First-principles data

* C4H14Al2N2O10P2 in P21/c: r2SCAN+rVV10 Bader partial charge averaged over N sites -1.17 e, Bader partial charge averaged over H sites 0.29 e, Bader partial charge averaged over Al sites 2.60 e, Bader partial charge averaged over C sites 0.28 e, Bader partial charge averaged over P sites 3.89 e, Bader partial charge averaged over O sites -1.58 e
* KGdGeSe4 in P21: r2SCAN+rVV10 Bader partial charge averaged over K sites 0.84 e, Bader partial charge averaged over Gd sites 1.88 e, Bader partial charge averaged over Ge sites 1.01 e, Bader partial charge averaged over Se sites -0.93 e